MACE-MPA-0 (machine-learned potential) run on Y2TiMnGa2B (Cm) finished: formation enthalpy = -0.4 eV atom⁻¹
DFT (PBEsol) run on RhCoNiAl3 (P4mm) finished: formation enthalpy = -0.8 eV atom⁻¹
DFT-LDA run on VTa3NbC5 (R3m) (remark: doubtful: it includes the strain energy of another functional's geometry) finished: formation enthalpy = -0.6 eV atom⁻¹
r2SCAN+D3(BJ)-ATM+SOC run on In3Ga3As2Sb4 (C222) (remark: doubtful: it includes the strain energy of another functional's geometry) finished: formation enthalpy = 0.0 eV atom⁻¹
OFR2 run on Ga2GeO5 (Pnnm) (remark: doubtful: it includes the strain energy of another functional's geometry) finished: formation enthalpy = -1.8 eV atom⁻¹
MACE-MPA-0 (machine-learned potential) run on Ba2Cu3O5 (Immm) finished: formation enthalpy = -1.5 eV atom⁻¹
DFT-LDA run on YLuSb2O8 (C2) (remark: doubtful: it includes the strain energy of another functional's geometry) finished: formation enthalpy = -2.7 eV atom⁻¹
r2SCAN meta-GGA run on Au3Sb2 (Ibam) finished: formation enthalpy = 0.0 eV atom⁻¹
r2SCAN meta-GGA run on Ba4AsSe2 (Cmcm) finished: formation enthalpy = -1.8 eV atom⁻¹
DFT (PBEsol) run on Ba2PtSi (R3m) finished: formation enthalpy = -0.7 eV atom⁻¹
HSE06 hybrid DFT run on La3Pt3InSn2 (Amm2) finished: formation enthalpy = -1.2 eV atom⁻¹
r2SCAN meta-GGA run on La2Ni4P3 (I-4m2) finished: formation enthalpy = -1.0 eV atom⁻¹
HSE06 hybrid DFT run on PtPdV6Ge4 (Pm) (remark: doubtful: it includes the strain energy of another functional's geometry) finished: formation enthalpy = -0.4 eV atom⁻¹
r2SCAN+SOC run on HgZn4Se2Te3 (R3m) (remark: doubtful: it includes the strain energy of another functional's geometry) finished: formation enthalpy = -0.5 eV atom⁻¹
DFT (PBEsol) run on VO2 (C2/m) finished: formation enthalpy = -2.4 eV atom⁻¹; vs experiment: VO2 (P21/c): formation enthalpy -172 kcal/mol (298 K)
optB88-vdW run on CuAsSe (Pnma) (remark: doubtful: it includes the strain energy of another functional's geometry) finished: formation enthalpy = 0.0 eV atom⁻¹
HSE06 hybrid DFT run on Ba5CaMg4 (P4/mmm) (remark: doubtful: it includes the strain energy of another functional's geometry) finished: formation enthalpy = 0.0 eV atom⁻¹
PET-OMAD-S (machine-learned potential) run on Sc2CuS (Cmcm) finished: formation enthalpy = -1.1 eV atom⁻¹
PET-OMAD-S (machine-learned potential) run on Nb3Au (P4/mmm) finished: formation enthalpy = -0.1 eV atom⁻¹
HSE06 hybrid DFT run on Mn2HfWO8 (Cmmm) (remark: not the ground state) finished: formation enthalpy = -2.4 eV atom⁻¹
MS-PBEl run on CaMg3 (P63/mmc) (remark: doubtful: it includes the strain energy of another functional's geometry) finished: formation enthalpy = 0.0 eV atom⁻¹
OFR2 run on La3AgO6 (P2/m) (remark: doubtful: it includes the strain energy of another functional's geometry) finished: formation enthalpy = -2.8 eV atom⁻¹
PET-OMat-S (machine-learned potential) run on MgYAlGe2 (P3m1) finished: formation enthalpy = -0.5 eV atom⁻¹
TM run on Cu2SnBr6 (R-3) (remark: doubtful: it includes the strain energy of another functional's geometry) finished: formation enthalpy = -0.6 eV atom⁻¹
SCAN run on IrW3O8 (Immm) (remark: doubtful: it includes the strain energy of another functional's geometry) finished: formation enthalpy = -1.7 eV atom⁻¹
SOGGA run on Ta2Co6B (Fm-3m) (remark: doubtful: it includes the strain energy of another functional's geometry) finished: formation enthalpy = -0.4 eV atom⁻¹
r2SCAN meta-GGA run on AuSb (Pnma) (remark: doubtful) finished: formation enthalpy = 0.0 eV atom⁻¹
MS-B86bl run on HfZrTi2Pd2 (I4/mmm) (remark: doubtful: it includes the strain energy of another functional's geometry) finished: formation enthalpy = -0.5 eV atom⁻¹
r2SCAN+rVV10+SOC run on GaAlAsSb (Pmm2) (remark: doubtful: it includes the strain energy of another functional's geometry) finished: formation enthalpy = -0.4 eV atom⁻¹
SCAN+rVV10 run on BaAuBiSe3 (P21/m) (remark: doubtful: it includes the strain energy of another functional's geometry) finished: formation enthalpy = -0.9 eV atom⁻¹
rVV10 run on ordered In0.5Al0.5S (Pnma) finished: formation enthalpy = -0.9 eV atom⁻¹
HSE06 hybrid DFT run on Hf2Zr2Zn2In5 (Pm) finished: formation enthalpy = -0.3 eV atom⁻¹